Simulation summary

r2SCAN run on tetragonal Ir5Al4Ge in P4/mmm, uniaxially strained by -2% along [110] finished: density of states within about 0.2 eV of the Fermi level = 0.271 states/eV per atom
HSE12s run on orthorhombic Ti2MoAl5 in Pmmm finished: density of states within about 0.2 eV of the Fermi level = 0.367 states/eV per atom
r2SCAN+D3(BJ)-ATM+SOC run on hexagonal Ta4GaInC2 in P-6m2, using the Ta4GaAlC2 cell parameters finished: density of states within about 0.2 eV of the Fermi level = 0.380 states/eV per atom
PBEsol run on Ca3Ag2Al in Cmmm finished: density of states within about 0.2 eV of the Fermi level = 0.593 states/eV per atom, Drude plasma energy (mean over directions) = 4.450 eV, resistivity times mean free path, ρλ (mean over directions) = 15.89 10⁻¹⁶ Ω m²
PBEsol run on rhombohedral CaRuCu2 in R3m finished: density of states within about 0.2 eV of the Fermi level = 0.731 states/eV per atom, mean Fermi velocity = 2.389 10⁵ m/s, shear modulus (Hill average) = 33.47 GPa, Young's modulus (Hill average) = 87.66 GPa, elastic constant C11 = 204.0 GPa, elastic constant C12 = 85.15 GPa
LDA+SOC run on trigonal ZrWS3Se in P3m1 finished: density of states within about 0.2 eV of the Fermi level = 0.290 states/eV per atom
LDA run on cubic BaNbO3 finished: density of states within about 0.2 eV of the Fermi level = 0.238 states/eV per atom, shear modulus (Hill average) = 98.26 GPa, Young's modulus (Hill average) = 253.2 GPa, elastic constant C11 = 383.0 GPa, elastic constant C12 = 107.9 GPa, elastic constant C44 = 78.23 GPa
OFR2 run on rhombohedral SiSn in R-3m, uniaxially strained by -0.5% along [0001] finished: density of states within about 0.2 eV of the Fermi level = 0.208 states/eV per atom, mean Fermi velocity = 4.394 10⁵ m/s, energy relative to the unstrained cell = 0.439 meV/atom, uniaxial stress, positive in tension = -0.579 GPa